Simulation summary

We ran r²SCAN+rVV10 on Sc3ZrO6 (space group P21/m) and found that its shear modulus of elasticity is 97 GPa and its elastic modulus is 252 GPa.